DFT-HSE06 run on MgCdZn4S6 [P3m1] finished: theoretical bandgap energy = 2.86 eV
DFT-r2SCAN run on Zn₃Ga₂Se₆ [R3], +1% [0001] uniaxial strain finished: average volume per atom = 24.1 A^3/atom
PET-MAD-S 1.6 (machine-learned potential) run on WIrGe [F4̄3m] finished: average volume per atom = 17.3 A^3/atom
HISS+SOC run on BaW₂Se₆ [C2/m] finished: average volume per atom = 28.4 A^3/atom
DFT-r2SCAN run on PtAgCuAl3 [Pmm2] finished: lattice parameter a = 4.137 Å, b-axis lattice constant = 4.141 Å, lattice parameter c = 5.987 Å, theoretical density = 7.243 g/cm^3, average nearest-neighbor distance ⟨d_NN⟩ = 2.507 Å
MACE-MPA-0 (machine-learned potential) run on ZrCoGe2 [P4/nmm] finished: G_H = 78.17 GPa, Hill Young's modulus E_H = 195.8 GPa, stiffness matrix element C11 = 219.6 GPa, stiffness matrix element C12 = 86.62 GPa, stiffness matrix element C13 = 100.6 GPa, stiffness matrix element C33 = 176.1 GPa
DFT-HSE06 run on NbPt₂ [Immm], [100], [001] shear strain component = +4.5% finished: theoretical bandgap energy = 0.00 eV
DFT (LDA) run on Ga6P3SbAs2 [Cm] finished: formation energy = -0.30 eV per atom
DFT-HSE06 run on ordered Ga₀.₂₅In₀.₇₅As₀.₅P₀.₂₅Sb₀.₂₅ [Pm] finished: formation energy = -0.27 eV per atom
DFT-HSE06 run on NbLiCu4 [F-43m] finished: theoretical bandgap energy = 0.00 eV
DFT-PBEsol run on Ba2SrS3 [P-3m1] finished: low-frequency dielectric constant = 13.6
SG4 run on SrMg₂Se₃ [Immm] finished: min. optical phonon freq. at Γ (imag. as negative) = 39.28 cm-1, orientationally averaged electronic relative permittivity ε_r,∞ = 6.572, n_avg (long-wavelength limit, mean over directions) = 2.563
DFT-r2SCAN run on BaCuO₄ [P1̄] finished: average volume per atom = 14.3 A^3/atom
PET-MAD-S 1.6 (machine-learned potential) run on FrCs₃Br₄ [Cmmm] finished: average volume per atom = 49.9 A^3/atom
HSE06+BSE run on ordered Ga₀.₇₅Al₀.₂₅N [Amm2], +3% [001] uniaxial strain finished: real part of the complex refractive index at 589 nm with excitonic effects = 2.403
PET-OMat-S+D3(BJ) (machine-learned potential) run on PbSi7C8 [R3m] (remark: without LO-TO splitting) finished: highest phonon wavenumber at q = 0 (without LO–TO splitting) = 928 cm-1